Within HSE06 hybrid DFT, the (001) surface of Sr2Ti6O13 in C2/m (ending in O over Ti (out of SrTi) and O, from the bulk band edges) is found to have an ionisation energy of 3.33 eV.

Within HSE06 hybrid DFT, the (100) triclinic calcium arsenate fluoride apatite surface (top layer half a plane of Ca, then O, from the bulk band edges) is found to have an ionisation energy of 7.63 eV.

the (110) Hg3MgSe4 surface in P-43m (top layer MgHgSe2, then Hg2Se2, from the bulk band edges) was studied in r2SCAN+rVV10, where its ionisation energy equals 5.70 eV.

Within HSE06 hybrid DFT, the (01-12) surface of La11Mn3C18 in R-3 (ending in LaC (out of La2C3) over LaC, C, LaC2 (out of La2C3) and C, from the bulk band edges) is found to have an ionisation energy of 2.77 eV.

the (0001) cesium lead carbonate fluoride surface in P-6m2 (top layer CsF, then PbCO3, from the bulk band edges) was studied in r2SCAN meta-GGA, where its ionisation energy equals 3.49 eV.

the (0001) Cs2F6Tc surface in P-3m1 (top layer Cs, then 3 F, from the bulk band edges) was studied in r2SCAN meta-GGA, where its ionisation energy equals 5.37 eV.

Within HSE06 hybrid DFT, the (001) bismuth selenide surface in C2/m (top layer 2 Se, then Bi, from the bulk band edges) is found to have an ionisation energy of 6.00 eV.

the (100) potassium sulfamate surface in Pbcm (top layer O, then S, from the bulk band edges) was studied in r2SCAN meta-GGA, where its ionisation energy equals 8.19 eV.

Within HSE06 hybrid DFT, the (112) GeN6Sr7 surface in Pbcn (top layer 2 Sr (out of Sr3N), then SrN (out of Sr3N) and Sr, from the bulk band edges) is found to have an ionisation energy of 2.30 eV.

the (111) BaCa2SrTe4 surface in P2/m (top layer BaCa2SrTe4, then BaCa2SrTe4, from the bulk band edges) was studied in r2SCAN+rVV10, where its ionisation energy equals 4.59 eV.

Within r2SCAN meta-GGA, the (001) surface of CsC2O2 in C2/m (ending in Cs over 2 O, from the bulk band edges) is found to have an ionisation energy of 3.86 eV.

Within HSE06 hybrid DFT, the (110) CaReO4Cl·2H2O surface in Cmcm (top layer Ca, then O, from the bulk band edges) is found to have an ionisation energy of 7.40 eV.

the (001) O5Sn2Zn surface in Cmcm (top layer O, then SnO, from the bulk band edges) was studied in HSE06 hybrid DFT, where its ionisation energy equals 7.54 eV.

Within HSE06 hybrid DFT, a (01-12)-oriented surface of akimotoite (magnesium metasilicate) (top layer O, then O and Mg, from the bulk band edges) is found to have an ionisation energy of 7.94 eV.

Within HSE06 hybrid DFT, the (10-10) AgLa3S7Sn surface in P63 (top layer half a plane of Ag, then 2 S, from the bulk band edges) is found to have an ionisation energy of 5.53 eV.

The (001) surface of Tl2Te3 in C2/c (ending in half a plane of Te over Te and Tl, from the bulk band edges) was studied in HSE06 hybrid DFT, where its ionisation energy equals 4.85 eV.

the (11-20) rhombohedral double perovskite Ba2BiO6Sb surface (top layer half a plane of O, then O, from the bulk band edges) was studied in r2SCAN meta-GGA, where its ionisation energy equals 5.17 eV.

Within r2SCAN+rVV10, the (010) Ba12FeS20Si3 surface in Pm (top layer 2 Ba, then 2 S, from the bulk band edges) is found to have an ionisation energy of 3.32 eV.

the (001) BaIn2S2Te2 surface in Cccm (top layer half a plane of Ba, then Te, from the bulk band edges) was studied in r2SCAN+rVV10, where its ionisation energy equals 4.53 eV.

Within HSE06 hybrid DFT, the (110) half-Heusler AlLiSi surface (top layer AlLiSi, then AlLiSi, from the bulk band edges) is found to have an ionisation energy of 3.95 eV.

Within HSE06 hybrid DFT, the (010) Ba5Nb2O10 surface in Cmc21 (top layer half a plane of Ba, then half a plane of Ba and O, from the bulk band edges) is found to have an ionisation energy of 4.83 eV.

Within HSE06 hybrid DFT, the (01-12) Ba4O12Ru3Ti surface in R-3m (top layer BaO, then BaO2, from the bulk band edges) is found to have an ionisation energy of 3.58 eV.

Within r2SCAN meta-GGA, the (010) surface of Cs3AlO3 in P21/c (ending in Cs over Cs and O, from the bulk band edges) is found to have an ionisation energy of 2.36 eV.

Within r2SCAN meta-GGA, the (101) ZrCuSiAs-type AsLaOZn surface (top layer La, then ZnO, from the bulk band edges) is found to have an ionisation energy of 2.84 eV.